Calculated properties

crystal, symmetry, case, functional, remark, result
wurtzite ZnO, -, "N(O)–Li(Zn) complex, charge -1, spin 1/2, about C3v symmetry, nucleus: O with 4 Zn at 1.96 to 2.02 Å, 3.07 Å from the atom with the most spin, mean of 3 alike", r²SCAN on HSE06 geometries, -, C_Q(¹⁷O) 0.38 MHz; spin density integrated over the atom's Voronoi cell 0.025 electrons
diamond cubic Si, -, "S(Si) center, charge +1, spin 1/2, about Td symmetry, nucleus: Si with 4 Si at 2.35 to 2.36 Å, 4.5 Å from the atom with the most spin, mean of 6 alike", PBEsol on HSE06 geometries, the isotropic part lacks core polarization, ²⁹Si isotropic hf coupling (A_xx + A_yy + A_zz)/3 -5.37 MHz; anisotropic ²⁹Si hyperfine constant b (A∥ = a + 2b) 0.06 MHz
W2C, P-31m, "K migration by the vacancy mechanism, on W's site, paired with a vacancy of W, rich limits set by the pure elements or spontaneous vacancies, ignoring other compounds", PBEsol on r²SCAN geometries, the same calculation in r2SCAN missed its lab check; diffusion in real samples may be far faster, "activation energy of diffusion with equilibrium vacancies, W-rich 4.72 eV; activation energy of diffusion with equilibrium vacancies, C-rich 4.61 eV"
HfZrO4, Pc, "Al on Zr's site next to W on Hf's site, polar orthorhombic phase, Hf and Zr in alternate (001) planes, charge +2, spin 1/2, about C1 symmetry, nucleus: W with 7 O at 1.83 to 2.20 Å, part of the defect, 3.27 Å from the atom with the most spin", DFT-HSE06, -, spin density integrated over the atom's Voronoi cell -0.002 electrons; integrated d spin density inside the atomic PAW sphere -0.002 electrons